Within GGA-PBEsol, a 3-atom Pd cluster on bare TiN(100) (lowest form found, unreacted with the surface) (remark: the same calculation in r2SCAN+rVV10 missed its lab check) is found to have a binding energy per atom against isolated adatoms (positive if bound) of 0.51 eV, an energy to detach one atom as an isolated adatom of 0.81 eV, an energy per atom relative to the bulk metal of 1.12 eV and a binding energy per atom against free atoms (positive if bound) of 3.33 eV. Within HSE06+D3(BJ)//r2SCAN+rVV10, the Cu_2 cluster on α-Al<sub>2</sub>O<sub>3</sub>(0001) hydroxylated with 15.3 bridging OH per nm² (lowest form found, unreacted with the surface) (remark: the same calculation in r2SCAN+rVV10 missed its lab check) is found to have a binding energy per atom against isolated adatoms (positive if bound) of 0.86 eV, an energy to detach one atom as an isolated adatom of 1.73 eV and a binding energy per atom against free atoms (positive if bound) of 1.67 eV.